DFT results

formula  system  theory  remark  result
antiparallel bilayer of BN in Ab Ba stacking  stacking listed bottom to top, anions in uppercase  optB86b-vdW  not checked against measurements  interlayer shear phonon frequency with the layers treated as rigid 34.2 1/cm; rigid-layer LBM frequency 87.4 1/cm
Ni-doped Σ7 (321)[-111] symmetric tilt grain boundary of bcc W  boundary loaded with 1.06 solute atoms per nm²  RPBE  the same calculation in r2SCAN missed its lab check  most negative segregation energy among the sites, from the most stable site in bulk W (negative = attractive) -1.23 eV